DFT results

## InN, Ag interstitial ($\mathrm{Ag_{i}}$)
HSE results
remark: a lower state may be missing; this method missed its lab check
highest stable charge q: 1 e
lowest value of q among the stable charge states: 0.00 e

## InAl$_{3}$As$_{4}$ (space group P$\bar{4}$3m, #215), substitutional Na impurity at the In site ($\mathrm{Na_{In}}$), alloy with ordered site occupancies
HSE results
remark: a further charge may be stable
highest stable charge q: 0.00 e
lowest value of q among the stable charge states: -2 e

## rhombohedral Bi$_{2}$Se$_{3}$ (space group R$\bar{3}$m, #166), substitutional Si impurity at the Se site ($\mathrm{Si_{Se}}$), 6c Wyckoff site, 3 Bi neighbors, mean distance 2.85 Å
r2SCAN+rVV10 with HSE06 band edges results
remark: a further charge may be stable; this method missed its lab check
highest stable charge q: 4 e

## GaP, substitutional Pd impurity at the Ga site ($\mathrm{Pd_{Ga}}$)
r2SCAN with HSE06 band edges results
remark: a further charge may be stable
highest stable charge q: 0.00 e

## stibnite (Sb$_{2}$S$_{3}$), substitutional Au impurity at the Sb site ($\mathrm{Au_{Sb}}$), 4c Wyckoff site, 6 S neighbors, mean distance 2.84 Å
HSE results
remark: a further charge may be stable
highest stable charge q: 2 e
lowest value of q among the stable charge states: -2 e

## BiSbTe$_{3}$ (space group P2/m, #10), substitutional Cd impurity at the Bi site ($\mathrm{Cd_{Bi}}$), alloy with ordered site occupancies
r2SCAN+rVV10 with HSE06 band edges results
remark: this method missed its lab check
highest stable charge q: 0.00 e
lowest value of q among the stable charge states: -1 e

## MgZn$_{3}$Se$_{4}$ (space group P$\bar{4}$3m, #215), substitutional Si impurity at the Se site ($\mathrm{Si_{Se}}$), alloy with ordered site occupancies
HSE results
remark: a further charge may be stable
highest stable charge q: 4 e

## In$_{3}$AlAs$_{4}$ (space group P$\bar{4}$3m, #215), substitutional Pt impurity at the In site ($\mathrm{Pt_{In}}$), alloy with ordered site occupancies
HSE results
highest stable charge q: 1 e
lowest value of q among the stable charge states: -1 e

## 2H-MoTe$_{2}$, substitutional Sc impurity at the Mo site ($\mathrm{Sc_{Mo}}$)
r2SCAN+rVV10 with HSE06 band edges results
remark: this method missed its lab check
highest stable charge q: 0.00 e

## Si2CN4 (space group Aea2), interstitial Co
DD-RSH-CAM results
remark: a lower state may be missing; this method missed its lab check
highest stable charge q: 2 e
lowest value of q among the stable charge states: -2 e

## Al2SbAs (space group P-4m2), Re on Al's site, an ordered alloy
r2SCAN+rVV10 with HSE06 band edges results
remark: a charge may not be stable
highest stable charge q: 2 e

## MgZnSe$_{2}$ (space group P$\bar{4}$m2, #115), F interstitial ($\mathrm{F_{i}}$), alloy with ordered site occupancies
DD-RSH-CAM results
remark: a lower state may be missing; this method missed its lab check
highest stable charge q: 1 e
lowest value of q among the stable charge states: -1 e

## GaAl3P4 (space group P-43m), Pd on Al's site, an ordered alloy
HSE results
highest stable charge q: 1 e
lowest value of q among the stable charge states: -2 e

## Ga$_{3}$AlP$_{4}$ (space group P$\bar{4}$3m, #215), Na interstitial ($\mathrm{Na_{i}}$), alloy with ordered site occupancies
r2SCAN with HSE06 band edges results
remark: a lower state may be missing
highest stable charge q: 1 e
lowest value of q among the stable charge states: 0.00 e

## MgZn7Se8 (space group F-43m), interstitial P, an ordered alloy
DD-RSH-CAM results
remark: a lower state may be missing; the guest may have taken a host atom's site; a further charge may be stable; this method missed its lab check
highest stable charge q: 3 e

## Al8As7Sb (space group #216), Br replacing As, an ordered alloy, on the 24g site with 4 Al neighbours at a mean 2.47 Å
r2SCAN with HSE06 band edges results
highest stable charge q: 2 e
lowest value of q among the stable charge states: 0.00 e

## GaAl$_{7}$N$_{8}$ (space group Cm, #8), Ag interstitial ($\mathrm{Ag_{i}}$), alloy with ordered site occupancies
r2SCAN with HSE06 band edges results
remark: a lower state may be missing
highest stable charge q: 2 e
lowest value of q among the stable charge states: -1 e

## Al$_{4}$Sb$_{3}$As (space group P$\bar{4}$3m, #215), substitutional Si impurity at the As site ($\mathrm{Si_{As}}$), alloy with ordered site occupancies
HSE results
remark: not checked against measurements
highest stable charge q: 0.00 e
lowest value of q among the stable charge states: -1 e

## MgZnO2 (space group Pmc21), La on Mg's site, an ordered alloy
r2SCAN with HSE06 band edges results
remark: a further charge may be stable; this method missed its lab check
highest stable charge q: 1 e
lowest value of q among the stable charge states: 0.00 e

## B1 PbS, substitutional Zr impurity at the Pb site ($\mathrm{Zr_{Pb}}$)
HSE results
remark: a further charge may be stable; this method missed its lab check
highest stable charge q: 2 e
lowest value of q among the stable charge states: 0.00 e

## normal spinel MgAl$_{2}$O$_{4}$, substitutional Ta impurity at the Al site ($\mathrm{Ta_{Al}}$)
HSE results
highest stable charge q: 2 e
lowest value of q among the stable charge states: -1 e

## luzonite Ga$_{3}$AlAs$_{4}$, substitutional I impurity at the As site ($\mathrm{I_{As}}$), alloy with ordered site occupancies
r2SCAN with HSE06 band edges results
remark: a further charge may be stable
highest stable charge q: 2 e
lowest value of q among the stable charge states: 0.00 e

## Al7BN8 (space group Cm), Co on B's site, an ordered alloy
HSE results
remark: this method missed its lab check
highest stable charge q: 1 e

## zinc-blende GaSb (space group F-43m), Ba on Ga's site
r2SCAN+rVV10 with HSE06 band edges results
remark: this method missed its lab check
highest stable charge q: 1 e
lowest value of q among the stable charge states: -1 e